At the DFT (LDA) level, L21 MnFe$_{2}$Ga (remark: not the ground state) shows a lowest optical phonon at the zone centre (negative if imaginary) of 227.5 cm⁻¹.

According to DFT (r2SCAN), W$_{3}$SiGe$_{5}$ [C2] (+5.4% shear strain between [001] and [010]) has a lowest optical phonon at the zone centre (negative if imaginary) of 111.2 cm⁻¹.

At the PET-OMAD-S+D3(BJ) (machine-learned potential) level, InS [R-3m] (-1% biaxial strain in the (0001) plane) shows a lowest optical phonon at the zone centre (negative if imaginary) of 64.66 cm⁻¹.

According to hybrid DFT (HSE06), Zn$_{3}$Hg$_{3}$Se$_{2}$S$_{4}$ [Cm] has a lowest optical phonon at the zone centre (negative if imaginary) of 27.67 cm⁻¹.